Relaxed structures from a DFT study of interstitial Co at the perfect screw dislocation in Si (Fd-3m)

They can include metastable forms and reference structures, such as a clean host or a free molecule. Learned potentials proposed many of the starting structures, and made any amorphous part.

The defect in the dipole's cell (CoSi576, charge +1), relaxed in r2SCAN:
577
Lattice="20.3435 -18.8596 1.9249 19.8426 18.8596 -1.9245 0 0 15.3992" pbc="T T T"
Si 28.893 9.819 -0.969
Si 13.284 8.964 -0.684
Si 26.66 9.077 -0.738
Si 13.279 6.609 -0.62
Si 24.412 13.009 -0.58
Si 17.764 5.877 -0.456
Si 24.445 5.923 -0.529
Si 19.973 9.04 -0.492
Si 15.503 9.773 -0.549
Si 22.195 9.844 -0.536
Si 15.502 12.131 -0.518
Si 22.19 12.202 -0.486
Si 19.982 6.684 -0.448
Si 17.721 12.934 -0.445
Si 17.793 3.523 -0.314
Si 17.7 15.289 -0.315
Si 19.911 16.104 -0.295
Si 19.852 18.456 -0.05
Si 26.686 -0.33 0.042
Si 15.735 0.364 -0.021
Si 22.308 0.421 -0.043
Si 39.062 0.386 0.004
Si 13.57 -0.452 0.053
Si 5.598 0.44 0.078
Si 24.658 -3.486 0.419
Si 13.504 -2.811 0.362
Si 5.487 2.785 0.357
Si 34.526 3.474 0.365
Si 32.302 2.656 0.455
Si 11.319 -3.701 0.642
Si 26.884 -2.671 0.596
Si 7.719 3.507 0.609
Si 11.308 -6.019 0.713
Si 7.711 5.882 0.708
Si 30.032 6.67 0.817
Si 29.142 -9.035 0.93
Si 29.14 -6.669 0.858
Si 30.023 9.03 0.906
Si 9.056 -6.683 1.036
Si 9.925 9.014 0.98
Si 27.815 3.663 1.094
Si 27.781 5.99 1.148
Si 9.925 6.65 1.056
Si 31.354 -5.899 1.193
Si 12.16 9.759 1.196
Si 25.545 9.851 1.23
Si 31.345 -3.52 1.29
Si 25.545 12.216 1.295
Si 6.764 -2.664 1.374
Si 12.205 2.677 1.353
Si 14.41 5.844 1.35
Si 16.631 6.646 1.442
Si 23.324 6.703 1.404
Si 16.625 9.002 1.392
Si 23.32 9.062 1.37
Si 18.846 9.806 1.432
Si 14.377 12.914 1.395
Si 4.546 -3.487 1.496
Si 33.577 -2.8 1.53
Co 27.583 1.401 1.528
Si 25.591 2.784 1.528
Si 14.426 3.486 1.497
Si 21.104 5.904 1.484
Si 18.838 12.162 1.474
Si 21.056 12.967 1.461
Si 10.286 -0.549 1.604
Si 18.919 2.735 1.643
Si 21.132 3.548 1.618
Si 21.029 15.321 1.6
Si 33.463 -0.456 1.798
Si 23.37 -0.382 1.94
Si 2.198 0.416 1.902
Si 12.405 0.354 1.886
Si 18.988 0.386 1.915
Si 35.692 0.361 1.901
Si 16.781 -0.432 1.961
Si 6.678 -0.339 2.025
Si 25.567 0.38 2.006
Si 19.159 -16.122 2.171
Si 21.37 -15.306 2.196
Si 21.282 -3.538 2.224
Si 16.832 -2.785 2.192
Si 35.65 2.704 2.245
Si 21.348 -12.952 2.329
Si 19.089 -6.699 2.342
Si 14.619 -3.589 2.292
Si 23.5 -2.732 2.286
Si 4.362 3.573 2.283
Si 14.658 -13.022 2.446
Si 16.883 -12.219 2.363
Si 23.567 -12.15 2.409
Si 16.875 -9.86 2.418
Si 23.565 -9.792 2.445
Si 19.098 -9.056 2.381
Si 14.632 -5.943 2.419
Si 21.309 -5.895 2.359
Si 25.787 -6.631 2.532
Si 10.155 -2.773 2.51
Si 31.135 3.455 2.501
Si 12.417 -9.089 2.612
Si 25.785 -8.987 2.587
Si 12.416 -6.741 2.625
Si 28.03 -3.496 2.642
Si 28.024 -5.868 2.727
Si 8.815 2.867 2.656
Si 31.14 5.827 2.673
Si 8.711 0.561 2.932
Si 28.894 9.825 2.887
Si 7.935 -5.867 3.028
Si 28.872 2.833 3.049
Si 11.059 5.848 3.049
Si 32.507 -6.749 3.113
Si 26.663 6.699 3.137
Si 26.667 9.063 3.124
Si 7.947 -3.498 3.151
Si 30.238 -2.778 3.245
Si 11.062 3.482 3.186
Si 13.284 6.633 3.234
Si 13.278 8.995 3.17
Si 28.639 0.511 3.264
Si 24.442 5.918 3.322
Si 15.503 9.78 3.3
Si 22.191 9.837 3.308
Si 15.497 12.137 3.33
Si 24.408 13 3.257
Si 34.708 -3.589 3.447
Si 17.756 5.869 3.39
Si 19.975 6.677 3.397
Si 19.97 9.033 3.354
Si 22.187 12.195 3.359
Si 17.716 12.941 3.405
Si 36.922 -2.785 3.548
Si 3.395 -2.718 3.477
Si 15.565 2.697 3.478
Si 17.782 3.513 3.529
Si 24.471 3.558 3.461
Si 17.694 15.296 3.535
Si 22.251 2.762 3.561
Si 19.906 16.108 3.558
Si 3.244 -0.378 3.815
Si 36.872 -0.431 3.774
Si 15.606 0.356 3.835
Si 32.492 0.364 3.848
Si 39.08 0.384 3.826
Si 19.835 18.458 3.82
Si 13.38 -0.459 3.933
Si 20.103 -0.408 3.864
Si 5.409 0.436 3.896
Si 22.295 0.415 3.85
Si 26.663 -0.466 3.984
Si 22.495 -16.094 4.095
Si 18.027 -15.347 4.127
Si 17.948 -3.573 4.132
Si 20.16 -2.759 4.117
Si 13.49 -2.804 4.21
Si 30.41 -0.584 4.234
Si 5.475 2.794 4.208
Si 34.509 3.488 4.227
Si 18.004 -12.991 4.268
Si 24.687 -12.933 4.336
Si 20.224 -12.186 4.263
Si 20.214 -9.83 4.308
Si 15.751 -6.731 4.331
Si 22.424 -6.677 4.311
Si 17.97 -5.928 4.26
Si 24.614 -3.53 4.283
Si 13.532 -12.254 4.419
Si 15.753 -9.089 4.359
Si 22.436 -9.032 4.356
Si 24.643 -5.883 4.417
Si 32.28 2.684 4.357
Si 26.91 -12.153 4.511
Si 13.532 -9.897 4.49
Si 26.91 -9.799 4.528
Si 11.265 -5.902 4.55
Si 11.258 -3.527 4.457
Si 26.84 -2.775 4.471
Si 7.66 3.683 4.496
Si 7.671 6.002 4.574
Si 29.146 -6.693 4.714
Si 30.014 6.641 4.669
Si 29.14 -9.051 4.777
Si 9.93 9.021 4.834
Si 30.017 9.008 4.75
Si 9.05 -6.67 4.894
Si 9.923 6.663 4.902
Si 31.4 -6.03 5.026
Si 27.795 5.883 5.021
Si 31.414 -3.71 5.11
Si 27.778 3.507 5.101
Si 12.161 9.769 5.073
Si 25.533 9.867 5.07
Si 25.532 12.223 5.142
Si 6.773 -2.696 5.194
Si 12.215 2.649 5.23
Si 14.409 5.831 5.197
Si 16.625 9 5.239
Si 23.314 9.063 5.216
Si 4.551 -3.502 5.333
Si 14.434 3.469 5.349
Si 21.096 5.905 5.33
Si 16.63 6.641 5.292
Si 23.314 6.704 5.251
Si 18.847 9.806 5.278
Si 18.842 12.163 5.319
Si 14.385 12.911 5.254
Si 21.062 12.972 5.307
Si 33.596 -2.81 5.38
Si 25.56 2.767 5.403
Si 21.04 15.328 5.445
Si 8.692 0.531 5.452
Si 18.908 2.735 5.486
Si 21.12 3.55 5.464
Si 33.663 -0.45 5.68
Si 6.572 -0.372 5.73
Si 18.971 0.384 5.739
Si 16.78 -0.436 5.762
Si 23.386 -0.392 5.82
Si 2.198 0.415 5.798
Si 25.573 0.435 5.809
Si 35.83 0.361 5.759
Si 12.302 0.324 5.879
Si 19.163 -16.126 6.013
Si 21.375 -15.316 6.041
Si 16.823 -2.787 6.032
Si 14.613 -3.596 6.136
Si 21.273 -3.542 6.081
Si 23.486 -2.735 6.146
Si 35.669 2.701 6.084
Si 4.359 3.571 6.138
Si 21.351 -12.961 6.177
Si 16.88 -12.215 6.216
Si 19.095 -9.056 6.233
Si 19.084 -6.701 6.197
Si 21.303 -5.898 6.212
Si 14.658 -13.017 6.31
Si 23.571 -12.161 6.259
Si 16.873 -9.858 6.271
Si 23.561 -9.807 6.295
Si 14.629 -5.951 6.259
Si 12.405 -9.094 6.434
Si 25.789 -9.031 6.433
Si 12.406 -6.736 6.426
Si 25.78 -6.672 6.379
Si 8.823 2.753 6.363
Si 31.117 3.478 6.405
Si 28.014 -3.557 6.48
Si 10.164 -2.883 6.502
Si 31.134 5.848 6.535
Si 28.012 -5.911 6.584
Si 30.381 -0.619 6.727
Si 28.889 9.815 6.729
Si 10.268 -0.578 6.781
Si 7.917 -5.863 6.885
Si 11.043 5.844 6.893
Si 26.644 6.73 6.943
Si 32.508 -6.737 7.011
Si 7.916 -3.497 7.028
Si 30.262 -2.925 6.965
Si 28.91 2.743 7.031
Si 11.031 3.477 7.009
Si 13.286 8.962 7.017
Si 26.654 9.079 6.952
Si 13.28 6.607 7.079
Si 24.41 13.013 7.112
Si 17.762 5.877 7.241
Si 24.431 5.93 7.169
Si 19.979 6.684 7.248
Si 19.972 9.041 7.204
Si 15.505 9.771 7.151
Si 22.194 9.845 7.157
Si 15.505 12.129 7.182
Si 22.189 12.204 7.21
Si 34.714 -3.595 7.301
Si 3.413 -2.717 7.317
Si 15.581 2.706 7.336
Si 24.434 3.576 7.31
Si 17.723 12.932 7.255
Si 36.924 -2.785 7.408
Si 22.225 2.764 7.412
Si 17.791 3.523 7.382
Si 17.703 15.287 7.384
Si 19.913 16.104 7.404
Si 32.413 0.317 7.567
Si 19.853 18.456 7.648
Si 13.571 -0.452 7.75
Si 3.372 -0.375 7.673
Si 20.05 -0.408 7.713
Si 36.885 -0.435 7.667
Si 15.736 0.364 7.676
Si 22.242 0.414 7.683
Si 39.071 0.386 7.698
Si 26.653 -0.387 7.778
Si 5.597 0.441 7.777
Si 22.491 -16.092 7.954
Si 18.038 -15.339 7.969
Si 17.934 -3.569 7.982
Si 20.144 -2.758 7.967
Si 28.776 0.528 7.986
Si 18.012 -12.986 8.114
Si 20.23 -12.182 8.109
Si 17.96 -5.925 8.111
Si 24.634 -3.518 8.124
Si 13.504 -2.811 8.06
Si 5.487 2.785 8.056
Si 34.529 3.472 8.068
Si 24.69 -12.934 8.196
Si 20.22 -9.827 8.156
Si 15.749 -9.084 8.21
Si 22.441 -9.026 8.204
Si 15.741 -6.727 8.183
Si 22.431 -6.67 8.159
Si 32.31 2.648 8.179
Si 13.524 -12.232 8.273
Si 13.521 -9.867 8.339
Si 24.654 -5.875 8.26
Si 11.319 -3.702 8.341
Si 26.855 -2.714 8.284
Si 7.719 3.506 8.31
Si 26.905 -12.136 8.411
Si 26.908 -9.787 8.408
Si 11.307 -6.021 8.412
Si 7.711 5.88 8.409
Si 30.015 6.676 8.522
Si 29.146 -9.053 8.636
Si 29.15 -6.694 8.569
Si 30.022 9.034 8.605
Si 9.054 -6.685 8.733
Si 9.927 9.009 8.688
Si 27.763 6.009 8.845
Si 9.926 6.646 8.761
Si 31.368 -5.93 8.896
Si 27.745 3.687 8.89
Si 12.164 9.75 8.902
Si 25.538 9.867 8.918
Si 31.371 -3.563 8.991
Si 25.542 12.226 8.988
Si 6.763 -2.664 9.073
Si 12.207 2.678 9.054
Si 14.411 5.844 9.052
Si 16.633 6.645 9.143
Si 23.314 6.715 9.101
Si 16.627 9.001 9.093
Si 23.315 9.072 9.067
Si 18.847 9.806 9.132
Si 14.383 12.907 9.097
Si 4.544 -3.484 9.191
Si 33.594 -2.811 9.23
Si 25.565 2.794 9.23
Si 14.428 3.486 9.198
Si 21.097 5.909 9.183
Si 18.839 12.161 9.174
Si 21.057 12.966 9.161
Si 10.288 -0.549 9.302
Si 18.908 2.737 9.345
Si 21.116 3.554 9.32
Si 21.029 15.32 9.301
Si 33.513 -0.464 9.494
Si 23.331 -0.384 9.644
Si 2.2 0.416 9.602
Si 12.408 0.354 9.586
Si 18.968 0.388 9.626
Si 25.495 0.44 9.599
Si 35.727 0.36 9.596
Si 16.768 -0.432 9.667
Si 6.677 -0.339 9.724
Si 19.163 -16.121 9.863
Si 21.373 -15.305 9.892
Si 21.273 -3.543 9.924
Si 16.828 -2.784 9.894
Si 35.676 2.705 9.935
Si 21.349 -12.951 10.028
Si 19.085 -6.701 10.042
Si 14.617 -3.588 9.992
Si 23.482 -2.727 9.979
Si 4.362 3.574 9.982
Si 14.661 -13.024 10.147
Si 16.884 -12.219 10.063
Si 23.567 -12.15 10.108
Si 16.875 -9.861 10.118
Si 23.565 -9.792 10.145
Si 19.096 -9.058 10.08
Si 14.63 -5.943 10.119
Si 21.304 -5.896 10.058
Si 25.789 -6.633 10.23
Si 10.156 -2.772 10.208
Si 31.165 3.496 10.213
Si 12.414 -9.087 10.312
Si 25.785 -8.988 10.287
Si 12.416 -6.739 10.324
Si 28.04 -3.502 10.316
Si 28.026 -5.87 10.423
Si 8.815 2.866 10.357
Si 31.159 5.86 10.368
Si 28.804 0.568 10.506
Si 8.712 0.56 10.631
Si 28.893 9.839 10.583
Si 7.934 -5.863 10.725
Si 28.916 2.882 10.717
Si 32.514 -6.761 10.821
Si 7.947 -3.495 10.848
Si 11.06 5.846 10.752
Si 26.646 6.757 10.81
Si 26.656 9.103 10.817
Si 30.26 -2.793 10.917
Si 11.063 3.48 10.888
Si 13.285 6.631 10.938
Si 13.279 8.993 10.876
Si 24.436 5.945 11.019
Si 15.505 9.779 11.003
Si 22.192 9.838 11.011
Si 15.499 12.135 11.035
Si 24.409 12.999 10.959
Si 34.716 -3.596 11.15
Si 24.444 3.591 11.142
Si 17.757 5.87 11.093
Si 19.975 6.68 11.1
Si 19.97 9.035 11.056
Si 22.188 12.196 11.061
Si 17.717 12.94 11.108
Si 36.928 -2.788 11.25
Si 3.396 -2.72 11.177
Si 15.566 2.699 11.182
Si 17.781 3.514 11.234
Si 17.694 15.296 11.24
Si 22.239 2.773 11.262
Si 19.906 16.106 11.261
Si 3.243 -0.379 11.517
Si 36.884 -0.434 11.477
Si 26.78 -0.332 11.461
Si 15.604 0.358 11.543
Si 22.284 0.424 11.546
Si 32.539 0.365 11.521
Si 39.088 0.385 11.53
Si 19.834 18.457 11.526
Si 13.379 -0.458 11.637
Si 20.097 -0.401 11.573
Si 5.408 0.436 11.596
Si 22.495 -16.094 11.794
Si 18.046 -15.341 11.821
Si 17.951 -3.568 11.834
Si 20.162 -2.752 11.818
Si 30.428 -0.559 11.757
Si 13.491 -2.801 11.911
Si 5.473 2.794 11.908
Si 34.555 3.5 11.915
Si 18.013 -12.985 11.965
Si 24.688 -12.932 12.036
Si 20.232 -12.178 11.962
Si 20.223 -9.82 12.007
Si 15.756 -6.723 12.031
Si 22.439 -6.657 12.007
Si 17.974 -5.922 11.961
Si 24.639 -3.486 11.962
Si 32.345 2.693 12.021
Si 13.546 -12.234 12.116
Si 15.761 -9.079 12.058
Si 22.445 -9.017 12.055
Si 24.661 -5.85 12.109
Si 26.857 -2.661 12.092
Si 26.911 -12.152 12.212
Si 13.542 -9.882 12.189
Si 26.91 -9.796 12.229
Si 11.267 -5.895 12.248
Si 11.259 -3.522 12.156
Si 7.659 3.684 12.196
Si 7.67 6.003 12.273
Si 29.144 -6.682 12.415
Si 30.029 6.675 12.356
Si 30.025 9.033 12.446
Si 29.138 -9.043 12.48
Si 9.929 9.025 12.533
Si 9.051 -6.66 12.592
Si 9.922 6.666 12.602
Si 31.4 -6.027 12.726
Si 27.775 3.618 12.687
Si 27.793 5.961 12.675
Si 31.41 -3.708 12.799
Si 12.158 9.776 12.776
Si 25.532 9.872 12.778
Si 25.532 12.226 12.849
Si 6.773 -2.696 12.894
Si 12.215 2.648 12.932
Si 14.41 5.831 12.9
Si 16.627 9 12.942
Si 23.315 9.067 12.923
Si 4.552 -3.503 13.034
Si 21.099 5.909 13.034
Si 16.631 6.641 12.995
Si 23.318 6.709 12.956
Si 18.849 9.806 12.981
Si 18.843 12.163 13.021
Si 14.38 12.914 12.955
Si 21.063 12.971 13.01
Si 33.594 -2.814 13.076
Si 25.587 2.81 13.057
Si 14.434 3.469 13.052
Si 21.04 15.328 13.147
Si 8.691 0.531 13.152
Si 18.912 2.737 13.193
Si 21.123 3.555 13.168
Si 33.671 -0.453 13.371
Si 6.572 -0.373 13.429
Si 18.977 0.387 13.449
Si 25.68 0.473 13.389
Si 16.785 -0.432 13.469
Si 23.461 -0.364 13.472
Si 2.198 0.414 13.501
Si 35.836 0.363 13.46
Si 12.3 0.323 13.582
Si 19.169 -16.124 13.714
Si 21.38 -15.313 13.742
Si 16.828 -2.782 13.734
Si 14.617 -3.59 13.837
Si 21.295 -3.524 13.776
Si 23.514 -2.707 13.832
Si 35.681 2.705 13.785
Si 4.359 3.573 13.838
Si 21.355 -12.957 13.877
Si 16.894 -12.204 13.914
Si 19.105 -9.045 13.932
Si 19.097 -6.689 13.895
Si 21.318 -5.881 13.909
Si 14.675 -13.004 14.003
Si 23.574 -12.154 13.959
Si 16.884 -9.847 13.969
Si 23.566 -9.797 13.994
Si 14.634 -5.943 13.959
Si 31.207 3.53 14.035
Si 12.413 -9.078 14.132
Si 25.792 -9.016 14.131
Si 12.411 -6.723 14.125
Si 25.785 -6.652 14.072
Si 27.998 -3.487 14.14
Si 8.822 2.753 14.062
Si 10.164 -2.882 14.203
Si 30.411 -0.605 14.243
Si 31.164 5.885 14.214
Si 28.005 -5.861 14.269
Si 10.266 -0.577 14.483
Si 28.979 2.89 14.521
Si 7.918 -5.861 14.586
Si 30.247 -2.889 14.638
Si 11.042 5.844 14.592
Si 26.654 6.725 14.639
Si 32.501 -6.728 14.715
Si 7.916 -3.496 14.729
Si 11.03 3.477 14.708
Si 34.705 -3.591 15.003
Si 3.415 -2.72 15.02
Si 15.583 2.705 15.038
Si 24.472 3.564 14.991
Si 36.916 -2.783 15.11
Si 22.251 2.77 15.108
Si 32.396 0.333 15.242
Si 28.781 0.683 15.21
Si 3.373 -0.377 15.375
Si 20.096 -0.401 15.406
Si 36.872 -0.433 15.377
Si 22.49 -16.092 15.656
Si 18.047 -15.336 15.672
Si 17.947 -3.56 15.68
Si 20.161 -2.751 15.664
Si 18.017 -12.982 15.814
Si 20.235 -12.176 15.809
Si 17.97 -5.915 15.809
Si 24.69 -12.931 15.895
Si 20.226 -9.819 15.856
Si 15.761 -9.07 15.909
Si 22.448 -9.014 15.903
Si 15.751 -6.716 15.881
Si 22.443 -6.655 15.858
Si 13.548 -12.205 15.965
Si 13.535 -9.847 16.036
Si 24.668 -5.853 15.958
Si 26.905 -12.131 16.109
Si 26.908 -9.78 16.105
